First-principles data

At the PBE0-D3(BJ)/SMD//B3LYP-D4 level, aqueous V-O scission with HF₂⁻ as the etching species (VO(OH)₂-OVO(OH)₂ cluster for V₂O₅) (with 3 extra explicit water molecules and 1 M etchant, route where the new group first attaches to the metal) (remark: this method missed its lab check; the metal has fewer neighbors than in many solids, so may react far more easily than its film; the metal may hold too few waters; ωB97M-V's barriers on metals are below measured ones; forms with a further bridge, which can be much lower, were left out) shows an effective activation Gibbs energy at 25 °C (maximum rise above the lowest preceding minimum, reactants included) of 39.0 kJ mol⁻¹ and a log10 k (Eyring, per bond, k in s⁻¹, 25 °C, 1 M etchant) of 6.0.
According to ωB97M-V/SMD//B3LYP-D4, the aqueous Si-Si bond oxidation reaction SiH₂(SiH₃)-SiH₃ + H₂O₂ (cluster model of silicon) (stepwise oxidation mechanism, +1 explicit H2O, 1 M etchant) (remark: this method missed its lab check) has an effective activation Gibbs energy at 25 °C (maximum rise above the lowest preceding minimum, reactants included) of 137.1 kJ mol⁻¹, a log10 k (Eyring, per bond, k in s⁻¹, 25 °C, 1 M etchant) of -11.2 and a log k2 (Eyring, per bond, k2 in M⁻¹ s⁻¹, 25 °C, infinite dilution) of -11.2.